Q: What does PET-OMat-S (machine-learned potential) give for the (100) surface plane of monoclinic Rh7In3 [C2/m] (d_slab = 13.7 Å)?
A: The surface energy is 1.39 J/m².